Simulation summary

At the DFT (r2SCAN) level, KAgC2 [P4/mmm] shows a cell volume per atom of 23.9 Å3/atom.

According to DFT (r2SCAN), ZrTiPt [Imma] has a cell volume per atom of 17.9 Å3/atom.